Calculated properties

Task: estimate the ωB97M-V/SMD//B3LYP-D4 result for Si(CH3)(OH)2-NHSiH3 in an aqueous medium (starting species, no attack yet on the dash-marked bond).
Answer: Wiberg bond index of the Si–N bond to the leaving group 0.78, partial charge on the central Si from IAO population analysis 1.80 e, q_IAO(leaving N) -1.21 e, HOMO energy level (E_HOMO) -9.726 eV and energy of the lowest unoccupied molecular orbital (which may be diffuse) 0.770 eV

Q: What does r2SCAN+rVV10 on rescaled rev-vdW-DF2 geometries give for Ti in place of one Co atom 3.0 Å below the Co/Si-terminated CoSi(100) surface (remark: the same calculation in rev-vdW-DF2 missed its lab check on pure metals; the slab may have a lower magnetic state; the clean slab may be magnetic)?
A: The incorporation energy of Ti in place of Co with respect to crystalline Ti and ferromagnetic crystalline Co is 0.87 eV.

Task: estimate the DFT-r2SCAN result for a Zn atom (bonded to 4 O; 2.67 Å from the defect) at interstitial H (charge -1; as a hydroxyl; nearest metals Zn at 2.6 Å, Zn at 2.7 Å, In at 2.7 Å, In at 2.9 Å and Zn at 3.4 Å) in non-crystalline InGaZnO4 (remark: not checked against measurements; a learned potential made the glass; it may ionize in a larger cell; metals trap two of the electrons, and in HSE06 such forms are almost never as stable as charge +1; without the cell's charged background, about 0.2 eV higher per unit of positive charge; with the core hole its sign may differ).
Answer: initial-state chemical shift of the Zn 1s binding energy from its mean in the defect-free film 0.56 eV and Zn 1s BE shift (initial state only, same atom, defective minus pristine) 0.07 eV

Q: What does r2SCAN+rVV10 give for a Cl atom (in BCl2; bonded to B) of reacted BCl3 (split into BCl2 (on Ir) and Cl (on Ir)) on uncovered (111) face of iridium (coverage 0.98 × 10¹⁴ cm⁻²) (remark: other products may be lower)?
A: The interatomic distance between bonded Cl and B atoms is 1.75 angstrom and the height relative to the topmost heavy atom of the surface before adsorption is 3.5 angstrom.

Task: estimate the LC-ωPBE-D3(BJ)/SMD//B3LYP-D4 result for the aqueous cleavage of the Si-O bond of SiF3-OSi(CH3)3 (a cluster model of a silylated oxide or low-k film) by H3PO4 (1 M etchant, 3 more waters treated explicitly, associative channel) (remark: this method missed its lab check).
Answer: Gibbs free energy of activation ΔG‡ at 25 °C for the greatest climb from the reactants or any previously reached minimum 52.8 kJ/mol and log₁₀(k_TST/s⁻¹) per bond (25 °C, [etchant] = 1 M) 3.5

Q: What does RPBE ΔSCF on r2SCAN+rVV10 geometries give for a Ti atom (bonded to 3 O and 5 C) of gaseous trimethoxo(pentamethylcyclopentadienyl)titanium (Ti(C5Me5)(OMe)3) (free molecule) (remark: its calibration, in a metal, may not carry over; less sure for a transition metal in a compound)?
A: The vacuum-referenced Ti 2p3/2 core-level binding energy calibrated against one experimental peak is 461.26 eV.

Q: What does CCSD(T)//ωB97X-D3(BJ) give for the electron-attachment-induced cleavage of vapor-phase SiFClI2 into neutral SiFClI and the atomic iodine anion (remark: not checked against measurements)?
A: The thermochemical threshold E_th(0 K) is 0.11 eV.

Task: estimate the LC-ωPBE-D3(BJ)/SMD//B3LYP-D4 result for the reaction of water with Si(SiH3)3-Br (a cluster model for silicon previously etched with a halogen) that breaks the Si-Br bond in aqueous solution (model with 3 extra explicit waters, reacting associatively in pure water) (remark: this method missed its lab check; the change with temperature is unreliable; rough, as its top isn't a saddle).
Answer: log10 of the Eyring rate constant per bond (s⁻¹) in pure water at 80 °C 8.3 and log10 of the Eyring rate constant per bond (s⁻¹) in pure water at 160 °C 8.0

Q: What does DFT-r2SCAN give for H_O (one H on an O site) in amorphous In-Ga-Zn oxide with In:Ga:Zn = 2:1:2 (q = -1, H–Zn = 1.54 Å, nearest O at 2.96 Å from H) (remark: a learned potential made the glass; this method's wavenumbers just missed their lab check)?
A: The wavenumber of the stiffest harmonic H mode is 1822 cm⁻¹ and the Q_B(H) is -0.35 e.

Q: What does rev-vdW-DF2 give for the reaction HiPr-amd* → iPr-amd* + H* on Co/Si-terminated CoSi2(110) (HiPr-amd: N,N'-diisopropylacetamidine, iPr-amd: N,N'-diisopropylacetamidinate)?
A: The transition-state N–H bond length for the bond being broken is 1.37 angstrom, the imaginary frequency of the transition state (magnitude, rigid slab) is 1057 cm⁻¹, the Bader charge on the adsorbate in the transition state (net) is -0.51 e and the ZPE correction to the forward barrier is -0.12 eV.

Q: What does harmonic transition-state theory on r2SCAN+rVV10//rev-vdW-DF2 give for the surface reaction H2O(ads) → OH(ads) + H(ads) on ScSi(010) with mixed Sc/Si termination (c < a < b) (remark: the same calculation in rev-vdW-DF2 missed its lab check on barriers)?
A: The decadic logarithm of the forward rate coefficient in s⁻¹ at 200 °C is 8.3, the decadic logarithm of the forward rate coefficient in s⁻¹ at 300 °C is 9.0, the decadic logarithm of the forward rate coefficient in s⁻¹ at 400 °C is 9.6, the log10 of the reverse rate constant in s⁻¹ at 300 °C, per site at unit coverages is -3.2 and the log10 of the reaction probability per incident gas molecule at 300 °C is 0.0.

Task: estimate the rev-vdW-DF2 result for the band of the Sb-H stretch of SbH2 bonded to Si (the lower in wavenumber of 2 such; one mode per cell) at the reacting site after the step SbH3(g) → SbH2* + H* (at the two atoms of one dimer (bare Si and bare Si)) on bare Si(001) slab with the (2×1) reconstruction (supercell cross-section 2.4 nm²) (remark: the product may have lower forms).
Answer: harmonic vibrational frequency 1763 cm⁻¹

Task: estimate the HISS result for one added water molecule (whole or as two hydroxyls) in amorphous In-Zn oxide (In:Zn = 1:2) (at a site beside a void where it rests at charge 0 as two hydroxyls, with O bonded to In at 2.12 Å, In at 2.20 Å, and O bonded to Zn at 1.99 Å, In at 2.25 Å, In at 2.33 Å) (remark: a learned potential made the glass; not checked against measurements, and a related check on crystals missed; one site in one model).
Answer: E_2OH − E_molecule -0.16 eV

Task: estimate the DFT-r2SCAN result for the N-Ge pair (N_{C}–Ge_{C}) in diamond (carbon) (charge state -1) (remark: such values missed their lab check).
Answer: C 1s binding-energy shift from the defect-free crystal in the initial-state approximation (average of 2 atoms 1.9 Å from the defect center) -0.17 eV, C 1s XPS binding energy shift from the pristine host (initial-state approximation, one atom 2.1 Å away from the defect center) -1.98 eV, C 1s XPS binding energy shift from the pristine host (initial-state approximation, one atom 2.2 Å away from the defect center) -3.88 eV, C 1s binding-energy shift from the defect-free crystal in the initial-state approximation (average of 2 atoms 2.3 Å from the defect center) -1.67 eV, C 1s binding-energy shift from the defect-free crystal in the initial-state approximation (average of 2 atoms 2.5 Å from the defect center) -0.84 eV and C 1s binding-energy shift from the defect-free crystal in the initial-state approximation (average of 2 atoms 2.6 Å from the defect center) -0.51 eV

Q: What does PBE0-D3(BJ)//ωB97X-D3(BJ) give for the GaH2⁻ + NH2 channel of dissociative attachment to GaH2(NH2) in the gas phase (remark: not checked against measurements)?
A: The thermochemical threshold E_th(0 K) is 2.74 eV.

Task: estimate the RPBE result for a single Mo adatom on Co(0001) with Zr in a quarter of its top layer (remark: the same calculation in r2SCAN+rVV10 missed its lab check on metal adatoms; functionals disagree on its spin; the added element's arrangement is assumed).
Answer: E_ads (vs. isolated atom, negative = bound) -3.999 eV